TaNbNi [Ima2] by SCAN => N(E) within ~0.2 eV of EF 1.008 states/eV per atom
InGa₂NAs₂ [Imm2] by TASK => N(E) within ~0.2 eV of EF 0.027 states/eV per atom
Nb₃VO₁₀ [Pm] by r²SCAN+D3(BJ)-ATM => formation enthalpy -2.71 eV per atom
ZnTiGa₂ [P4/mmm], lattice fixed to that of MgTiGa₂ by MS-B86bl => N(E) within ~0.2 eV of EF 0.344 states/eV per atom, mean magnitude of the group velocity on the Fermi surface 6.250 10⁵ m/s
TiPt₆Pd [P4/mmm], under biaxial strain of +2% in the (001) plane by DFT (PBEsol) => minimum optical phonon frequency ω_min at the Γ point (imaginary modes negative) 89.47 cm^-1
NbNi6Cd [P4/mmm] by hybrid DFT (HSE06) (remark: without LO-TO splitting) => highest phonon wavenumber at q = 0 (without LO–TO splitting) 268 cm^-1
Na₂GeBr₃Cl [Amm2] by HISS => volume per atom 29.1 A^3/atom
CaSn2Sb [P4/mmm], -4.5% biaxial strain in the (001) plane by DFT (PBEsol) => volume per atom 25.4 A^3/atom